Calculated properties

At the DFT-r2SCAN level, a Zn atom (bonded to 4 O; 3.39 Å from the defect) at an O vacancy holding one H (charge -1; as H on metal; the missing O was bonded to 2 In, 1 Ga and 1 Zn; nearest metals Ga at 1.7 Å, Zn at 2.6 Å, In at 2.6 Å, In at 3.0 Å and Zn at 3.4 Å) in low-density amorphous structure of InGaZnO4 at 4.75 grams per cubic centimetre (remark: such values missed their lab check; a learned potential made the glass; it may ionize in a larger cell; metals trap two of the electrons, and in HSE06 such forms are almost never as stable as charge +1; includes a lasting rearrangement of the glass) shows a ⁶⁷Zn quadrupolar coupling constant C_Q of -30.3 MHz and an asymmetry parameter η of the electric field gradient tensor of 0.68.